When Pb2EuI6 (space group P-31m) is calculated with r2SCAN+rVV10 (remark: the magnetic order is undecided), the site magnetic moment (max.) is 6.92 Bohr magnetons, the Js is 0.21 T and the energy gain of the FM state over the most stable alternative spin configuration is 0.0 meV per magnetic atom. We ran r²SCAN on rhombohedral Zr3NbC4 (space group R-3m) and found that its mass per unit volume is 6.85 g cm⁻³, its E_compound − E_competing phases is 7 meV/atom, its atomisation energy per atom is 7.66 eV/atom and its density of states at the Fermi level is 0.25 per eV per atom. When monoclinic Zn2HfO4 (space group C2/m) is calculated with HSE, the theoretical Eg^dir is 4.56 eV and the theoretical Eg (with SOC) is 4.55 eV. When half-Heusler ZrIrAs (space group F-43m) is calculated with r²SCAN, the volume is 19.1 Å³/atom. When trigonal Ti2SnO6 (space group P-31m) (gap: G0W0, wavelength: 800, thickness: 500) is calculated with r2SCAN+rVV10, the theoretical EP at the smallest direct gap is 0.03 eV. As measured, MoO(PO4) (P4/n) has a density of 4.19 g/cm³ (single crystal, X-ray density, X-ray diffraction). We ran r2SCAN+rVV10 on tetragonal MoO(PO4) (space group P4/n) and found that its mass per unit volume is 4.32 g cm⁻³, its E_compound − E_competing phases is -21 meV/atom and its atomisation energy per atom is 5.67 eV/atom. We ran r²SCAN on orthorhombic ordered Rb1.5Na0.5Te (0 1 0) (space group Ibam) and found that its VBM depth below vacuum is 3.46 eV. We ran r2SCAN+DMFT at 300 K with a fixed double counting, paramagnetic, with an assumed rate for phonons on Co4GaGe3 (space group R3) (double counting: fixed, bands: r2scan, kelvin: 300) (remark: with mostly assumed scattering) and found that its DMFT resistivity in the paramagnetic state at 300 K is 102 μΩ-cm. When Y4Ir7Si6 (space group Im-3m) is calculated with r²SCAN, the E_form is -1.09 eV/atom. When trigonal CaLa2C (10-13) (space group P-3m1) is calculated with r²SCAN, the surface energy γ is 0.60 J m⁻². We ran Boltzmann equation in the hybrid HSE06 on AgMg2AlS4 (space group Pmn21) (temperature: 300) and found that its κl,avg (HSE06, T = 300 K) is 3.02 W/(m·K), its smallest principal value of the HSE06 BTE lattice thermal conductivity tensor at 300 K is 2.62 W/(m·K), its lattice thermal conductivity anisotropy ratio κ_max/κ_min at 300 K (BTE, HSE06) is 1.27, its avg. phonon linewidth/frequency (300 K, BTE, HSE06) is 2.36 % and its ratio of coherences' conductivity κC to total lattice thermal conductivity at 300 K (Boltzmann equation, HSE06) is 6.72 %. When monoclinic Lu2WO6 (space group P2/c) is calculated with r²SCAN, the lattice thermal conductivity along the a axis at 300 K from the Boltzmann transport equation with r2SCAN is 4.88 W/(m·K), the κph(300 K) parallel to b from the Peierls–Boltzmann equation at the r²SCAN level is 5.72 W/(m·K), the κph ∥ c (300 K, BTE, r2SCAN) is 4.91 W/(m·K), the phonon mean free path at 50% cumulative lattice thermal conductivity at 300 K (BTE, r2SCAN) is 51.2 nm, the directionally averaged lattice thermal conductivity κl at 300 K for a monoisotopic composition (Peierls–Boltzmann equation, r2SCAN) is 5.10 W/(m·K) and the 4-phonon to total scattering rate ratio for heat-carrying modes (phonon BTE, r2SCAN, 300 K) is 4.0 %.